DFT results

## CaMgO6Ru2 (#149)
LDA results
remark: not the ground state
density of states within about 0.4 eV of the Fermi level: 0.561 states/eV per atom
largest spin moment on one atom: 0.000 μB